First-principles data

Q: What does RPBE//rev-vdW-DF2 give for *CH3CHO + *O → *CH3CO + *OH on W(110)?
A: The activation barrier from the separately adsorbed reactants is 1.60 eV.

Task: estimate the RPBE + dilute-defect thermodynamics result for titanium antisite on the silicon site paired with silicon interstitial in TiSi2 (Cmcm, No. 63) (most stable configuration found) (remark: not checked against measurements).
Answer: effective (Arrhenius) formation energy at 300 °C (stoichiometric crystal) 5.44 eV, effective (Arrhenius) formation energy at 300 °C (0.2 at.% excess Si) 6.25 eV and effective (Arrhenius) formation energy at 300 °C (0.2 at.% excess Ti) 3.92 eV

Task: estimate the r2SCAN+rVV10 result for the reaction MoHOBr2* + H2 → MoH2Br2(OH)* on Si(100)-(2×1), with one H on each dimer atom, carrying the product of MoO2Br2 → MoOBr2(H)* + O* (with what it took from the surface in brackets) (surface cell area 1.18 nm²).
Answer: H-O distance at the transition state (a bond that the reaction forms) 1.22 Å, Mo-H distance at the transition state (a bond that the reaction forms) 1.79 Å, H-H distance at the transition state (a bond that the reaction breaks) 1.11 Å and lower bound on the transition state's imaginary frequency 1492 cm-1

Q: What does HSE06 give for an O vacancy filled by one H in amorphous InGaZnO4 (average over sites) (remark: a learned potential made the glass; not checked against measurements; the RPA puts such levels lower in energy; leaves out sites that trap nothing, so probably too deep for the whole film; some of its traps are shallow in r2SCAN, and may ionise in a larger cell)?
A: The transition level below conduction band (+1/-1) is -0.80 eV and the transition level below conduction band (+1/-1, after any downhill hop at each charge) is -0.88 eV.

Q: What does PBE0-D3(BJ)//ωB97X-D3(BJ) give for the dissociation of gaseous MoF5(NCO) into MoF5 and NCO (remark: not checked against measurements)?
A: The bond dissociation energy at 0 K is 2.46 eV.

Q: What does RPBE give for vacancy-mediated platinum diffusion on the molybdenum sublattice in Mo (path: the lowest for long-range travel) (remark: a rival form or path lies close; the same calculation in PBEsol missed its lab check)?
A: The migration volume (positive if pressure raises the barrier) is 0.5 Å³, the slope of the migration barrier with tensile biaxial strain in the (110) plane (minimum over orientations) is -79 meV/%, the slope of the migration barrier with tensile biaxial strain in the (110) plane (maximum over orientations) is 26 meV/%, the slope of the migration barrier with tensile strain under uniaxial stress along [100] (minimum over orientations) is -49 meV/% and the slope of the migration barrier with tensile strain under uniaxial stress along [100] (maximum over orientations) is 18 meV/%.

Q: What does PBEsol give for Ir(111) with a top layer of composition Ir0.75Ta0.25 (remark: the added element's arrangement is assumed)?
A: The work function is 5.36 eV.

Task: estimate the B3LYP-D4/C-PCM with no outer waters result for aqueous [MoO2Cl2(H2O)2] (distorted octahedral, singlet).
Answer: O-H bond length of the most positive H 0.972 Å, zero-point energy 151.1 kJ/mol and coordination number of Mo 6

Q: What does transition-state theory on r2SCAN+rVV10 give for butanethiol adsorbed on Si0.5Ge0.5(100), with OH on each dimer's Si and H on its Ge, on alternate sides of the row (surface cell area 1.22 nm²) (remark: not checked against measurements; one random arrangement of the alloy)?
A: The Arrhenius activation energy of molecular desorption (250 °C) is 0.57 eV, the log10 of the prefactor of molecular desorption in s⁻¹ (250 °C) is 17.2, the log10 of the rate constant of molecular desorption in s⁻¹ (150 °C) is 10.4, the log10 of the rate constant of molecular desorption in s⁻¹ (250 °C) is 11.7 and the log10 of the rate constant of molecular desorption in s⁻¹ (350 °C) is 12.6.

Q: What does r2SCAN+rVV10 with HSE06 band edges give for chlorine in an interstitial position in Ge4Se3S (P-1, No. 2) (chemically ordered alloy) (remark: a lower state may be missing; such peaks were too low in GaN)?
A: The emission peak if radiative (electron capture at charge 0) is 0.59 eV.

Q: What does LAK on r2SCAN geometries give for an O atom (bonded to 3 Ga at 1.85 to 1.87 Å) in amorphous phase of In-Ga-Zn-O with 3:2:1 cation stoichiometry (defect-free quenched configuration #1) (remark: such values missed their lab check; a learned potential made the glass)?
A: The quadrupole coupling C_Q of ¹⁷O is 4.36 MHz.

Q: What does ωB97X-D3(BJ) give for the gas-phase silylation Ir(acac)(cod) + Si2H6 → Ir(SiH3)(cod) + SiH3OC(CH3)(CHC(CH3)(O)) (acac: acetylacetonate, cod: 1,5-cyclooctadiene)?
A: The reaction entropy at 298 K and 1 bar is 43.4 J/(mol K) and the zero-point contribution to the reaction enthalpy is 0.0 kJ/mol.

Task: estimate the r2SCAN on HSE06 geometries result for the oxygen-silicon pair (O(i)–Si(N)) in β-Si3N4 (P6_3/m, No. 176) (charge 0, spin 1/2, on the N site with 3 Si at a mean 1.74 Å, about C1 symmetry, nucleus: Si with 1 N at 2.07 Å and 1 Si at 2.27 Å, part of the defect and with the most spin) (remark: this charge is never the stable one).
Answer: net spin on the atom (in its Voronoi cell) 0.628 electrons

Q: What does r2SCAN give for interstitial C in monoclinic HfO2 (P21/c) (net spin 1 μB at charge +3 and 0 μB at charge +2, in a metastable form at charge +3) (remark: one charge is never the lowest (negative U); such barriers missed their lab check, and real ones can be far lower)?
A: The classical capture barrier from the configuration-coordinate curves (electron capture at charge +3) is 1.36 eV.

Q: What does r2SCAN+rVV10 give for Mg_ad on free-standing ML h-BN?
A: The most stable charge with Fermi level in mid gap is 0.00 e.

Task: estimate the rev-vdW-DF2 with HSE06 band edges result for interstitial B in HfZrO4 (P-1) (an ordered alloy, with the pure elements as reservoirs) (remark: a lower state may be missing; not checked against measurements).
Answer: formation energy with Fermi level in mid gap 0.11 eV and most stable charge with Fermi level in mid gap 3 e

Q: What does optB88-vdW//rev-vdW-DF2 give for the reaction Rh(acac)3(g) + 57/4 O2(g) → Rh(s) + 9 CO2(g) + 6 CO(g) + 21/2 H2O(g) (acac: acetylacetonate) (remark: this method missed its lab check, putting depositions too far uphill)?
A: The electronic reaction energy is -51.47 eV, the reaction free energy with each gas at 1 bar (200 °C) is -58.99 eV, the reaction free energy with each gas at 1 bar (300 °C) is -60.51 eV and the reaction free energy with each gas at 1 bar (400 °C) is -62.01 eV.

Q: What does PBEsol on r2SCAN+rVV10 geometries give for a shorted capacitor of polar (Pca21) Hf0.5Zr0.5O2 (111) between Ru(0001) electrodes (6 cation planes thick, ordered alloy, hcp Ru strained to fit the film, abrupt single-domain model, polarization counted from cubic fluorite, with 1/2 F added for each outermost cation at its top interface, polarized away from the top interface) (remark: not checked against measurements)?
A: The shift of the top interface's electron barrier from the stoichiometric interface's is -0.03 eV.

Q: What does HSE06 + Boltzmann transport with a constant mean free path give for KAu3Sn3 (Pmmn, No. 59) (crystal structure from r²SCAN, cell edges a, b, c in order of increasing length) (remark: not checked against measurements)?
A: The transverse orbital magnetoresistance Δρ/ρ (averaged over three axes, with field times mean free path at 100 T nm) is 3.0 %, the transverse orbital magnetoresistance Δρ/ρ (averaged over three axes, with field times mean free path at 1000 T nm) is 64 %, the longitudinal orbital magnetoresistance Δρ/ρ (averaged over three axes, with field times mean free path at 100 T nm) is 1.6 % and the longitudinal orbital magnetoresistance Δρ/ρ (averaged over three axes, with field times mean free path at 1000 T nm) is 28 %.

Q: What does r2SCAN give for an O atom (bonded to 2 In, 1 Ga and 1 Zn; 2.54 Å from the defect) at an O vacancy holding one H (charge +1; as H on metal; the missing O was bonded to 2 In, 1 Ga and 1 Zn; nearest metals Ga at 2.0 Å, Zn at 2.2 Å, In at 2.4 Å, In at 2.6 Å and In at 2.8 Å) in amorphous phase of In-Ga-Zn-O with 4:1:1 cation stoichiometry (remark: such values missed their lab check; a learned potential made the glass)?
A: The quadrupole coupling C_Q of ¹⁷O is 2.58 MHz and the field-gradient asymmetry η is 0.88.

Task: estimate the transition-state theory on optB88-vdW//r2SCAN+rVV10 result for the reaction HfCp(NMe2)3 → Hf(C5H5)(NMe2)2* + NMe2* (HfCp(NMe2)3 = (cyclopentadienyl)tris(dimethylamido)hafnium) at a full inhibitor layer of ethanol (bound by EtOH → C2H5O* + ½ H2; 5.7 per nm²) on bare Ru(0001) (1.57 nm² cell, gas at 10 Pa) (remark: not checked against measurements; an unconfirmed saddle; includes a rearrangement of the surface; the inhibitors move aside, over an unknown barrier; with estimated vibrations).
Answer: log10 of the rate constant of the reaction from the adsorbed state in s⁻¹ (250 °C) -7.4

Q: What does CCSD(T)//ωB97X-D3(BJ) give for gaseous CH2FCl (name: chlorofluoromethane)?
A: The vertical ionization energy is 11.84 eV and the adiabatic ionization energy is 11.64 eV.

Task: estimate the HSE06 result for the nitrogen-nitrogen pair (N(O)–N(O)) in tetragonal rutile SnO2 (charge-state-specific ground-state geometry) (remark: the supercell may bias an open shell's anisotropy; not checked against measurements).
Answer: slope of the formation energy with tensile biaxial strain in the (001) plane (charge 0) -95 meV/%, slope of the formation energy with tensile strain under uniaxial stress along [100] (charge 0, minimum over orientations) -23 meV/% and slope of the formation energy with tensile strain under uniaxial stress along [100] (charge 0, maximum over orientations) -17 meV/%

Task: estimate the rev-vdW-DF2 result for Al(C2H5)Cl adsorbed on Al/Sc-terminated Al3Sc(111).
Answer: shortest bond from adsorbate Al to surface Al 2.67 Å, shortest bond from adsorbate Al to surface Sc 3.00 Å, shortest bond from adsorbate Cl to surface Sc 2.60 Å, Al-C bond length within the adsorbate 1.98 Å, C-H bond length within the adsorbate 1.10 Å and C-C bond length within the adsorbate 1.53 Å

Task: estimate the ωB97X-D3(BJ) result for the gas-phase oxygen transfer WO2Cl2 + CO → WOCl2 + CO2.
Answer: activation entropy at 298 K and 1 bar (from separated reactants, triplet path) -124.9 J/(mol K) and zero-point contribution to the activation enthalpy (from separated reactants, triplet path) 0.9 kJ/mol

Task: estimate the r2SCAN result for an O atom (neighbours Ga at 1.89 Å (which has 4 O), Zn at 1.97 Å (5 O), Zn at 2.06 Å (4 O), In at 2.63 Å (6 O); 2.02 Å from the defect) at an O vacancy (charge +2; the missing O was bonded to 2 In and 2 Zn; nearest metals Zn at 2.0 Å, In at 2.4 Å, In at 2.4 Å, Zn at 3.0 Å and Ga at 3.4 Å) in amorphous In-Ga-Zn oxide (In:Ga:Zn = 1:1:2) (remark: not checked against measurements; a learned potential made the glass; includes a lasting rearrangement of the glass; without the cell's charged background, about 0.2 eV higher per unit of positive charge; with the core hole its sign may differ).
Answer: initial-state O 1s binding-energy shift (relative to its element's mean in the defect-free film) 0.35 eV and initial-state O 1s binding-energy shift (relative to the same atom without the defect) 0.93 eV

Task: estimate the PBEsol result for MgAg2Cd (Fm-3m, No. 225) (remark: not checked against measurements).
Answer: electron-phonon coupling constant λ 0.279, transport electron-phonon coupling constant λ_tr 0.290 and logarithmic average phonon energy ω_log 9.00 meV

Q: What does PBEsol + Boltzmann transport with a constant mean free path give for Heusler Ni2ZrIn (r2SCAN-relaxed structure) (remark: not checked against measurements)?
A: The transverse orbital magnetoresistance Δρ/ρ (averaged over three axes, with field times mean free path at 100 T nm) is 1.6 %, the transverse orbital magnetoresistance Δρ/ρ (averaged over three axes, with field times mean free path at 1000 T nm) is 44 %, the longitudinal orbital magnetoresistance Δρ/ρ (averaged over three axes, with field times mean free path at 100 T nm) is 1.1 % and the longitudinal orbital magnetoresistance Δρ/ρ (averaged over three axes, with field times mean free path at 1000 T nm) is 18 %.

Q: What does PBE0-D3(BJ)//ωB97X-D3(BJ) give for the gas-phase ion-pair formation e⁻ + BiPh → Bi⁺ + Ph⁻ + e⁻ (remark: not checked against measurements; an atom's spin-orbit lowering may be too small)?
A: The thermochemical threshold energy at 0 K is 8.73 eV.

Task: estimate the optB88-vdW//rev-vdW-DF2 result for AlI3* + CoCl2* → AlClI3* + CoCl* on CoAl(110) (Al/Co termination) (remark: the same calculation in rev-vdW-DF2 missed its lab check; an adsorbate has partly split; close to its periodic image, so may depend on the cell's size; only an estimate, as no saddle converged).
Answer: activation barrier from the separately adsorbed reactants 0.46 eV

Q: What does B2GP-PLYP-D3(BJ)//ωB97X-D3(BJ) give for the gas-phase ion-pair formation e⁻ + SiMe2(OiPr) → SiMe2⁻ + OiPr⁺ (rearranged) + e⁻ (remark: not checked against measurements)?
A: The thermochemical threshold energy at 0 K is 9.10 eV.

Q: What does DD-RSH-CAM give for interstitial N in 4H-SiC (P63mc) (remark: a lower state may be missing; this method missed its lab check on levels)?
A: The zero phonon line (hole capture at charge -1) is 2.22 eV, the relaxation energy (hole capture at charge -1) is 1.35 eV, the mean phonon energy (hole capture at charge -1) is 63 meV, the classical barrier to nonradiative capture (hole capture at charge -1) is 0.14 eV, the emission peak if radiative (hole capture at charge -1) is 0.87 eV and the emission width at 300 K (hole capture at charge -1) is 0.75 eV.